According to r2SCAN+rVV10, a free-standing (010) film of 6 cation layers cut from monoclinic (P21/c) Hf0.5Zr0.5O2 (Hf and Zr in alternate planes, with 1 NH3 taken up on each face per 27 Å² cell) (remark: not checked against measurements; sensitive to the arrangement of H) has an average cation–NH₂ bond length for NH₂ coordinated to 2 cations on the higher-vacuum-level face of 2.23 Å, a mean q_Bader of NH₂ bound to 2 cations (face with higher E_vac) of -0.57 e, an average bond length d_avg of O coordinated to 2 metal atoms at the surface with higher E_vac of 2.03 Å, a ⟨q_Bader⟩ of O bound to 2 cations at the higher-E_vac surface of -1.27 e, an average bond length d_avg of O coordinated to 3 metal atoms at the surface with higher E_vac of 2.14 Å and a ⟨q_Bader⟩ of O bound to 3 cations at the higher-E_vac surface of -1.33 e.
At the r2SCAN+rVV10 level, an unsupported 6-cation-layer HfO₂ (001) slab cleaved from the tetragonal P42/nmc phase (indexed on a 3.6 × 3.6 × 5.2 Å cell, with 1 NH3 taken up on each face per 25 Å² cell) (remark: not checked against measurements; the film left that phase as it relaxed, and what it became depends on the search) shows an average bond length d_avg between surface NH₂ and its 2 coordinating cations of 2.25 Å, an average q_Bader of surface NH₂ bound to 2 cations of -0.58 e, a mean d(M–O_2c) at the surface of 2.00 Å, an average Bader charge of 2-fold coordinated surface O of -1.29 e, a mean d(M–O_3c) at the surface of 2.09 Å and an average Bader charge of 3-fold coordinated surface O of -1.32 e.
According to r2SCAN+rVV10, a free-standing slab model of the anatase (I41/amd) TiO₂ (100) surface containing 8 cation layers (2×1 cell, with 2 NH3 taken up on each face per 72 Å² cell) (remark: not checked against measurements) has an average bond length d_avg between surface NH₂ and its 2 coordinating cations of 2.13 Å, an average q_Bader of surface NH₂ bound to 2 cations of -0.51 e, a ⟨M–NH₃⟩ bond length for surface NH₃ on 1 metal center of 2.25 Å, an average q_Bader of surface NH₃ bound to 1 cation of 0.09 e, a mean d(M–O_2c) at the surface of 1.84 Å and an average Bader charge of 2-fold coordinated surface O of -1.06 e.